crystal  space group  case  method  remark  result
lead tin sulfide (Pb3SnS4)  P21/m, #11  (010) surface, 6.2 Å slab  GGA-PBEsol  -  E_vac − E_CBM 3.88 eV
TiNb5Mo6  Immm  neutral Nb vacancy (site 2 of 3), 24-atom cell, from the pure elements  HSE  doubtful: it includes the strain energy of another functional's geometry  defect formation energy 4.92 eV